DFT results

NaTbP4O12 (P21/c, no. 14) / r²SCAN / energy offset between the first and second valence bands: 0.00 eV
BaCaSiO4 (P21/m, no. 11) / r²SCAN / energy offset between the first and second valence bands: 0.19 eV
ordered Mg0.2Zn0.8Se (P3m1, no. 156) / r²SCAN / energy offset between the first and second valence bands: 0.00 eV
Sr3BN3 (P4/mmm, no. 123) / r²SCAN / energy offset between the first and second valence bands: 0.00 eV
C17H18N2O3 (P-1) / r²SCAN+rVV10 / energy offset between the first and second valence bands: 0.20 eV
CaLaH5 (I41md, no. 109) / r²SCAN / energy offset between the first and second valence bands: 1.00 eV
C10H5BrO3 (P-1, no. 2) / r²SCAN+rVV10 / energy offset between the first and second valence bands: 0.02 eV
Li2Ba6Pb3(P4O13)2(P2O7)2 (P-1) / r²SCAN / energy offset between the first and second valence bands: 0.16 eV
AgGa3As2Se2 (P-4m2, no. 115) / r²SCAN / energy offset between the first and second valence bands: 0.00 eV
Cs2Li2TiSe4 (C222, no. 21) / r²SCAN+rVV10 / energy offset between the first and second valence bands: 0.61 eV
Nb3TeI3Cl4 (P3m1, no. 156) / r²SCAN+rVV10 / energy offset between the first and second valence bands: 0.00 eV
AcGaWO6 (P312) / r²SCAN / energy offset between the first and second valence bands: 0.07 eV
KTP-type RbSnO(AsO4) / r²SCAN / energy offset between the first and second valence bands: 0.00 eV
LiZn(CO3)(OH) (Pmn21) / r²SCAN / energy offset between the first and second valence bands: 0.00 eV
SrGaSnH (P3m1, no. 156) / r²SCAN / energy offset between the first and second valence bands: 0.00 eV
Ag2SiSe3 (P21/c, no. 14) / r²SCAN / energy offset between the first and second valence bands: 0.00 eV